DFT results

compound	symmetry	system	measured	method	remark	result
Cu2CdSiSe4	I-42m	-	-	DFT (r2SCAN)	-	computed least direct gap 0.75 eV
SnGe2O6	C2/c	-	-	DFT (r2SCAN)	-	bulk modulus 78 GPa
Pd2Ga	Pnma	(101) surface plane	-	DFT (r2SCAN)	-	work function 4.61 eV
Y3Bi2Te3	P4/nmm	-	-	r²SCAN+rVV10	-	bulk modulus 53 GPa
Y8CP6	Fm-3m	-	-	DFT (r2SCAN)	-	computed band gap 0.00 eV
Na4Pd2O	P4/nmm	-	-	DFT (PBEsol)	-	resistivity at 300 K 11.3 μΩ cm
Ba16CuZn3Ga4N16	P-1	-	-	optB86b-vdW	-	magnetic moment 0.00 μB/atom
Li8(NO3)6(O2)	P21/c	-	-	r²SCAN+rVV10	-	volume 9.2 Å³/atom
Zr4N3H	R3m	-	-	DFT (r2SCAN)	-	logarithmic mean energy of the phonons that couple in r2SCAN 30.8 meV; London penetration depth without defects 57 nm; coherence length without defects in r2SCAN 1385 nm; product of λ and the phonons' mean square energy in r2SCAN 718 meV²
Pd2Pt	P-3m1	(0001) surface plane	-	r²SCAN+rVV10	-	surface energy 1.98 J/m2
TlPb2Ni2V3O12	I41/acd	temperature: 300	-	Boltzmann equation in PET-OMat, on a structure that the potential relaxed and DFT didn't	-	mean lattice thermal conductivity at 300 K by the Boltzmann equation in a learned potential 0.86 W/(m K); lattice thermal conductivity in its best direction at 300 K by the Boltzmann equation in a learned potential 0.93 W/(m K); lattice thermal conductivity in its worst direction at 300 K by the Boltzmann equation in a learned potential 0.71 W/(m K); ratio of the best direction's lattice thermal conductivity to the worst's at 300 K by the Boltzmann equation in a learned potential 1.30; mean lattice thermal conductivity with one isotope of each element at 300 K by the Boltzmann equation in a learned potential 0.86 W/(m K); mean width of the phonons, as a share of their frequency, at 300 K by the Boltzmann equation in a learned potential 4.80 %
tribarium tungstate	C2/c	-	-	r²SCAN+U	-	density 7.04 g/cm³; energy above competing phases -30 meV/atom
dizinc pyrophosphate	P-1	-	Zn2P2O7 (α, C2/c): density = 4.13 g/cm³ (single crystal, X-ray density, X-ray diffraction)	hybrid DFT (HSE06)	-	computed least direct gap 6.43 eV; density 4.05 g/cm³; energy above competing phases 21 meV/atom
silver diphosphide	P21/c	temperature: 600, bands: hse06, carriers: holes, doping: 19	-	strained cells' levels (r²SCAN, without spin-orbit coupling)	-	holes' deformation potential 2.0 eV
SiP	P-62c	carriers: electrons	-	hybrid DFT (HSE06)	-	least vertical distance from the electrons' band to the next, near its edge, in HSE06, up to 5 eV 0.00 eV; limited density-of-states mass of the electrons in HSE06 1.44 mₑ
Be2GeS4	I-4	-	-	r²SCAN+rVV10	-	formation energy -0.84 eV/atom
Li3UF6	P4/nmm	-	-	r²SCAN+U	-	magnetic moment 0.00 μB/atom
NbAl4	Cmcm	-	-	DFT (r2SCAN)	-	root-mean-square Fermi velocity 4.02 10⁵ m/s; plasma frequency along a 3.11 eV; plasma frequency along b 3.34 eV; plasma frequency along c 3.93 eV
Bi2FeScO6	P21	-	-	DFT (r2SCAN)	-	shear modulus 50 GPa; Young's modulus 125 GPa
RbPrO2	R-3m	-	-	r²SCAN+rVV10	-	volume 19.0 Å³/atom
VTcN4H4	Pbcm	-	-	r²SCAN+rVV10	-	shear modulus 65 GPa; Young's modulus 156 GPa
Y2GeTe7	Cmmm	-	-	optB86b-vdW	-	magnetic moment 0.00 μB/atom
cupric molybdate-III	P-1	-	-	hybrid DFT (HSE06)	without scattering by spins	lattice thermal conductivity along a at 300 K by the Boltzmann equation in HSE06 5.25 W/(m K); lattice thermal conductivity along b at 300 K by the Boltzmann equation in HSE06 6.35 W/(m K); lattice thermal conductivity along c at 300 K by the Boltzmann equation in HSE06 4.08 W/(m K); mean lattice thermal conductivity with one isotope of each element at 300 K by the Boltzmann equation in HSE06 5.70 W/(m K); lattice thermal conductivity in its best direction at 300 K by the Boltzmann equation in HSE06 8.32 W/(m K)
La12Cu6O25	C2	-	-	r²SCAN+U	-	bulk modulus 143 GPa